- Fe5Pt in Cmmm, orthorhombic: PET-OMat-S (machine-learned potential) atomic volume 12.6 Å³/atom
- NiPt in R-3m, rhombohedral: EAM (force field) atomic volume 12.7 Å³/atom
- AlBaGaSe4 in P4/nbm, tetragonal, under biaxial strain of -0.75% in the (001) plane: MACE-MPA-0 (machine-learned potential) atomic volume 29.7 Å³/atom
- CaHfAu2 in P4/mmm: r2SCAN atomic volume 21.6 Å³/atom
- Al6CoPd4Ru in I4/mmm, tetragonal: r2SCAN atomic volume 13.6 Å³/atom
- B2 AlIr in Pm-3m, cubic: LDA atomic volume 13.1 Å³/atom
- Ba2FN in R-3m, rhombohedral: PET-OMAD-S (machine-learned potential) atomic volume 22.5 Å³/atom
- Ag2HISe in P2_1/m, monoclinic: PBEsol atomic volume 23.4 Å³/atom
- AuK4RbSb2 in R-3m, rhombohedral: HSE06 atomic volume 38.0 Å³/atom
- C3Ta2Zr in P4/nmm, tetragonal: r2SCAN+SOC atomic volume 11.7 Å³/atom
- Cu2Ir2Mo3W in C222, orthorhombic: MACE-MPA-0 (machine-learned potential) atomic volume 14.4 Å³/atom
- Sc2TaC2 in C2/c: PBEsol atomic volume 14.2 Å³/atom